With LDA, we obtain for rhombohedral Cd2SeTe (R-3m) a volume per atom of 24 A^3/atom.